Calculated properties

DFT (PBEsol) run on PdAuCuSn2 (space group #156) finished: D(E) averaged from about 0.2 eV below to about 0.2 eV above EF = 0.284 states/eV per atom, Voigt–Reuss–Hill shear modulus = 20.91 GPa, VRH-averaged elastic modulus E = 59.01 GPa, elastic constant C11 = 135.9 GPa, elastic constant C12 = 112.5 GPa, elastic constant C13 = 71.18 GPa
DFT (r2SCAN) run on YSc2GaN (space group #123) finished: D(E) averaged from about 0.2 eV below to about 0.2 eV above EF = 0.439 states/eV per atom, orientationally averaged unscreened plasma frequency = 3.076 eV, Drude ħω_p (ab-plane component) = 3.068 eV, unscreened plasma frequency along c = 3.093 eV, directionally averaged resistivity–mean free path product = 20.29 10⁻¹⁶ Ω m², in-plane ρλ product = 20.19 10⁻¹⁶ Ω m²
r²SCAN+rVV10 run on LaZn3Al (space group #107) finished: D(E) averaged from about 0.2 eV below to about 0.2 eV above EF = 0.395 states/eV per atom
DFT (PBEsol) run on MnP-type nickel monosilicide (space group #62), biaxially strained by +4.5% in the (001) plane, cell otherwise fixed finished: D(E) averaged from about 0.2 eV below to about 0.2 eV above EF = 0.259 states/eV per atom, E_strained − E_unstrained = 58.74 meV per atom, average of the two in-plane principal stresses (tension taken as positive) = 15.87 GPa
optB88-vdW run on MgZr3N (space group #47), ε_biax = -3.6% in the (100) plane finished: D(E) averaged from about 0.2 eV below to about 0.2 eV above EF = 0.545 states/eV per atom
TM run on CaYPd4Zn2 (space group #187) finished: D(E) averaged from about 0.2 eV below to about 0.2 eV above EF = 0.406 states/eV per atom
hybrid DFT (HSE06) run on TiZrGe (space group #46) finished: D(E) averaged from about 0.2 eV below to about 0.2 eV above EF = 0.389 states/eV per atom
DFT (PBEsol) run on L21 MnRh2Sn finished: D(E) averaged from about 0.2 eV below to about 0.2 eV above EF = 0.517 states/eV per atom, average electron speed at the Fermi level = 4.137 10⁵ m/s, spin polarization near the Fermi level = 2.63 %, largest atomic spin magnetic moment = 3.814 μB
revTPSS run on WC-type molybdenum mononitride, shear strain of +2.4% between the [11-20] and [0001] directions finished: D(E) averaged from about 0.2 eV below to about 0.2 eV above EF = 0.555 states/eV per atom, average electron speed at the Fermi level = 6.180 10⁵ m/s, E_strained − E_unstrained = 2.067 meV per atom, shear stress τ = 2.950 GPa
DFT-LDA run on LaPdBi2 (space group P4/nmm) finished: D(E) averaged from about 0.2 eV below to about 0.2 eV above EF = 0.663 states/eV per atom
DFT (r2SCAN) run on Cs2Ta2TeSSe4 (space group P1), on the lattice of Cs2V2TeSSe4 finished: D(E) averaged from about 0.2 eV below to about 0.2 eV above EF = 0.197 states/eV per atom
DFT (r2SCAN) run on Sr5Mg (space group P-62m), on the lattice of Ca5Mg (remark: doubtful: the average over energy may be far from the value at the Fermi level itself, and can even change the other way) finished: D(E) averaged from about 0.2 eV below to about 0.2 eV above EF = 0.874 states/eV per atom
DFT-LDA run on ScZrNi2 (space group #123), same cell size and shape as ScZrRu2 finished: D(E) averaged from about 0.2 eV below to about 0.2 eV above EF = 0.980 states/eV per atom, average electron speed at the Fermi level = 3.777 10⁵ m/s
DFT (PBEsol) run on LaZnAl (space group #74) finished: D(E) averaged from about 0.2 eV below to about 0.2 eV above EF = 0.586 states/eV per atom, orientationally averaged unscreened plasma frequency = 4.681 eV, directionally averaged resistivity–mean free path product = 13.24 10⁻¹⁶ Ω m²
AM05 run on Ti2PtSi2 (space group #71) finished: D(E) averaged from about 0.2 eV below to about 0.2 eV above EF = 0.685 states/eV per atom
r²SCAN+SOC run on HgCu4 (space group #87) finished: D(E) averaged from about 0.2 eV below to about 0.2 eV above EF = 0.275 states/eV per atom
r²SCAN+SOC run on La4Mg3Ga (space group R-3m) finished: D(E) averaged from about 0.2 eV below to about 0.2 eV above EF = 1.053 states/eV per atom
LAK run on NiCo3 (space group #221) finished: D(E) averaged from about 0.2 eV below to about 0.2 eV above EF = 0.582 states/eV per atom, average electron speed at the Fermi level = 4.324 10⁵ m/s, spin polarization near the Fermi level = -63.37 %, largest atomic spin magnetic moment = 2.058 μB
optB86b-vdW run on SrAg3Ga2 (space group #191), same cell size and shape as SrPt3Ga2 finished: D(E) averaged from about 0.2 eV below to about 0.2 eV above EF = 0.525 states/eV per atom
DFT (PBEsol) run on HfAu4 (space group #87), uniaxial [001] strain of +1% finished: D(E) averaged from about 0.2 eV below to about 0.2 eV above EF = 0.298 states/eV per atom, E_strained − E_unstrained = 0.290 meV per atom, uniaxial tensile stress (negative in compression) = 0.612 GPa
vdW-DF-cx run on Zr6CSb (space group #148) finished: D(E) averaged from about 0.2 eV below to about 0.2 eV above EF = 0.778 states/eV per atom
DFT (r2SCAN) run on Ca2GdO3 (space group P-3m1) (remark: not the ground state) finished: D(E) averaged from about 0.2 eV below to about 0.2 eV above EF = 0.222 states/eV per atom, spin polarization near the Fermi level = -11.24 %, Voigt–Reuss–Hill shear modulus = 82.91 GPa, VRH-averaged elastic modulus E = 204.6 GPa, elastic constant C11 = 231.9 GPa, elastic constant C12 = 69.55 GPa
DFT-LDA run on Nb2PdNiZn2In2 (space group #115) finished: D(E) averaged from about 0.2 eV below to about 0.2 eV above EF = 0.851 states/eV per atom
DFT-LDA run on MoW3 (space group Immm) finished: D(E) averaged from about 0.2 eV below to about 0.2 eV above EF = 0.496 states/eV per atom, average electron speed at the Fermi level = 7.484 10⁵ m/s